DFT results

| crystal | space group | system | method | remark | density of states within about 0.4 eV of the Fermi energy [states/eV per atom] |
|---|---|---|---|---|---|
| PbGe3C | Imm2 | - | r2SCAN | doubtful | 0.243 |
| Ti₆GeSb | C2/m | SL with (m, n) = (2, 2) | HSE06 | - | 0.643 |
| SrInBi₂ | P4/mmm | - | r2SCAN | - | 0.395 |
| YCoFeSi₂ | I4̄m2 | - | LAK | - | 0.490 |